First-principles data

| Crystal | Theory | Remark | Result |
|---|---|---|---|
| Ta0.8Hf0.2O2.4 glass | r²SCAN+rVV10 | a learned potential made the glass | Cahill-Watson-Pohl minimum thermal conductivity at T = 300 K 0.77 W m⁻¹ K⁻¹; high-T Cahill-Watson-Pohl minimum thermal conductivity 0.83 W m⁻¹ K⁻¹; longitudinal sound speed c_L 4.06 km/s; shear wave velocity 2.22 km/s |
| amorphous Al68Ti19Ba13 oxide | r²SCAN+rVV10 | a learned potential made the glass; this method failed its lab check; its conductivities tend to be low | Allen–Feldman thermal conductivity κ_AF at 300 K 1.04 W m⁻¹ K⁻¹; heat diffusivity at 300 K 0.459 mm²/s |